DFT results

Formula, Symmetry, Functional, Remark, Result
Na8PbO6, R-3, r2SCAN meta-GGA, -, calculated least direct gap 1.97 eV; calculated band gap with spin-orbit coupling 1.86 eV
C15H16Cl4S2Sn, C2/c, HSE06 hybrid DFT, -, calculated least direct gap 2.64 eV; calculated band gap with spin-orbit coupling 2.55 eV; calculated least direct gap with spin-orbit coupling 2.65 eV
Rb(O2)3F2, C2/m, HSE06 hybrid DFT, -, calculated least direct gap 0.09 eV
Tm2Te4SO14, P-1, HSE06 hybrid DFT, 4f levels left out, calculated least direct gap 4.93 eV; calculated band gap with spin-orbit coupling 4.83 eV; calculated least direct gap with spin-orbit coupling 4.89 eV